crystal & symmetry & functional & atomic volume [Å3/atom] \\
\hline
BaGe2O4 & P21/c & r2SCAN meta-GGA & 18 \\